Calculated properties

compound	symmetry	system	method	remark	E_vac − E_VBM [eV]
trigonal Ag₂CaS₂	P-3m1, no. 164	(11-20)-oriented surface, slab thickness = 4.1 Å	LDA+SOC	-	4.85
Li2HfCl6	-	S substituting for Cl in a sheet, 1 in 24	DFT (r2SCAN)	-	7.39
tetragonal GaInAg₂Te₄	I-42m, no. 121	(100)-oriented surface, slab thickness = 12.5 Å	WC	-	4.49
monoclinic Ca₂SiO₄	C2/c, no. 15	(001)-oriented surface, slab thickness = 5.9 Å	HISS	-	8.14
tetragonal Cd₄MgSe₅	I-4, no. 82	(100)-oriented surface, slab thickness = 14.4 Å	DFT-LDA	-	5.72
In₃SeF₇	-	two-dimensional (2D) nanosheet	HISS	doubtful	8.75
monoclinic GaSc₃Y₂N₆	C2/m, no. 12	(100)-oriented surface, slab thickness = 20.6 Å	HISS	-	3.78
monoclinic Zn₃Cd₂S₅	Cm, no. 8	(010)-oriented surface, slab thickness = 5.8 Å	DFT (r2SCAN)	-	6.18
hexagonal AuCaAs	P6₃mc, no. 186	(11-20)-oriented surface, slab thickness = 8.8 Å	DFT (PBEsol)	-	4.24
monoclinic BiSb₃Se₆	P2₁/m, no. 11	(010)-oriented surface, slab thickness = 8.0 Å	DFT (r2SCAN)	-	5.45
monoclinic CoLaC	P2₁/c, no. 14	(010)-oriented surface, slab thickness = 6.2 Å	DFT (r2SCAN)	-	2.43
Nb3TeI7	P3m1	sheet, 3 layers	HSE12s	doubtful	3.98